{"compound": "Eu on Cd2SeTe(001)", "method": "r2SCAN meta-GGA", "interfacial energy [J/m²]": -5.31}
{"compound": "WSe2 (0001) covered by InVO4 (010)", "method": "r²SCAN+rVV10", "work of separation (WoS) [J/m²]": 0.19, "shortest nearest-neighbor distance across the interface [angstrom]": 3.12, "interfacial dipole shift [eV]": 0.37}
{"compound": "GaP0.9375Sb0.0625–GaAs heterointerface, (001) orientation, at the in-plane lattice constant of GaAs", "method": "HSE06 + SOC", "band offset CBM(second layer) − CBM(first layer) [eV]": -0.073, "band offset VBM(first layer) − VBM(second layer) [eV]": -0.148, "computed energy gap of the first layer [eV]": 1.526, "computed energy gap of the second layer [eV]": 1.304}
{"compound": "NdBO3 (101)/AgYTe2 (001)", "method": "r²SCAN+rVV10 with HSE06 band edges", "remark": "4f levels left out", "band offset VBM(film) − VBM(substrate) [eV]": -3.30, "band offset CBM(film) − CBM(substrate) [eV]": 1.68}